{"formula": "P63/mmc Pt2B(0001) on Pnma YScO3(001)", "xc": "r2SCAN+rVV10 with HSE06 band edges", "remark": "this method failed a lab check: a barrier's change between two metals on one substrate", "electron barrier [eV]": 3.22, "hole barrier [eV]": 3.08}